Computed values

1. diamond cubic Si [Fd-3m], substitutional bismuth: DD-RSH-CAM (remark: spin-orbit coupling matters here, and is left out; a less sure level; may be too deep; this method missed its lab check) ε(+1/0) − Ev 1.02 eV, Ec − ε(+1/0) 0.06 eV; vs experiment: Si (Fd-3m): defect level below the conduction band 70.47 meV (for Bi, neutral donor, ionization energy), defect level below the conduction band 70.98 meV (for Bi, donor, optical ionisation energy)
2. α-As2Se3, carbon interstitial: HSE06 (remark: a lower state may be missing; this method missed its lab check) ε(+2/0) − Ev 0.44 eV, Ec − ε(+2/0) 1.62 eV
3. HfSiO4 [I41/amd], fluorine interstitial: r2SCAN with HSE06 band edges + a polaron self-interaction correction (remark: a lower state may be missing; a charge may not be stable; the host's gap may be too narrow; the carriers probably lie mostly on the host's atoms) ε(0/-1) − Ev 2.34 eV, Ec − ε(0/-1) 4.90 eV
4. beta-Ga2O3 [C2/m], carbon-for-oxygen substitution, on O bonded to 3 Ga at 1.91 Å on average, magnetization 1 μB per cell at charge +3 and 0 μB per cell at charge +2, not the lowest-energy form at charge +3: DD-r2SCAN (remark: it has rearranged away from the named sites; one charge is never the lowest (negative U)) ε(+3/+2) − Ev 2.41 eV, Ec − ε(+3/+2) 3.13 eV